Simulation summary

HSEsol run on Ba5AgZn4 [P4/mmm], (110) surface, 11.3 Å film (remark: doubtful: it includes the strain energy of another functional's geometry) finished: surface energy σ = 0.47 J/m^2
LDA run on MoNi5 (10-10) [P-62m], 3.8-Å-thick slab (remark: doubtful: it includes the strain energy of another functional's geometry) finished: surface energy σ = 3.22 J/m^2
HISS+SOC run on CaIr2Sn2 (110) [P4/nmm], 4.4-Å-thick slab finished: calculated Eg = 0.00 eV
HISS run on TeAsCl [P3m1], sheet, 1 layer finished: conduction-band effective mass = 0.17 m_e
r²SCAN run on V2SnO6 [P-31m] finished: heat of formation = -2.32 eV per atom
SevenNet-l3i5 (machine-learned potential) run on Ca2Cu4Zn3Al [P-4m2], neutral Cu-on-Zn antisite (4-fold site), 30-atom cell, from the pure elements finished: formation enthalpy = 0.36 eV
r²SCAN run on CuAlGe (110) [F-43m], 4.1-Å-thick slab finished: surface energy σ = 1.02 J/m^2
HSE06 run on Ti2VMo2 (0001) [R-3m], 13.5-Å-thick slab finished: workfunction = 3.43 eV
r2SCAN+rVV10 run on ordered MoS1.75Te0.25 [P3m1], Fe atom occupying a Mo lattice site (Fe_Mo) (site 4 of 4), on 1 of 12 sublattice sites finished: energy of substitution = 2.29 eV
GGA-PBEsol run on Ag7Cu3 [P4/mmm] (remark: without LO-TO splitting) finished: highest-frequency Γ mode without LO–TO splitting = 229 1/cm
HSE06+D3(BJ) run on BiNO4 [Aem2], neutral O vacancy (V_O) (site 1 of 3), 48-atom simulation cell finished: calculated largest gap near EF = 2.341 eV, calculated ε(lowest unoccupied) − ε(highest occupied) = 2.341 eV
LDA run on Ru4Al7Sb [P1], middle dopant pair (remark: doubtful: it includes the strain energy of another functional's geometry) finished: pair binding energy (negative = bound) = -0.595 eV
HSE06 run on TaZnAl2 [P4/mmm] finished: density of states N(E) averaged over approximately EF ± 0.4 eV = 0.325 states/eV per atom
r²SCAN run on tolovkite (IrSbS) [P213], F atom occupying a S lattice site (F_S), on 1 of 8 sublattice sites finished: energy of substitution = 0.12 eV
GGA-PBEsol run on ordered CdSi0.5Ge0.5P1.5As0.5 [P1] finished: aggregate compressional wave velocity VP = 5.151 km/s, transverse sound velocity vt of the polycrystalline aggregate = 2.804 km/s, Debye temperature derived from elastic moduli = 331.3 K
HSEsol run on Sc3Zr (110) [P4/mmm], 4.5-Å-thick slab finished: density of states N(E) averaged over approximately EF ± 0.2 eV = 1.154 states/eV per atom